1. monoclinic BCCoGd (Cc): BEEF-vdW magnetic moment 1.7 μB/atom
2. CuPt2, (001)-cut slab, approx. thickness 11 Å, Ni instead of the outermost Pt: PBEsol magnetic moment 0.3 μB/atom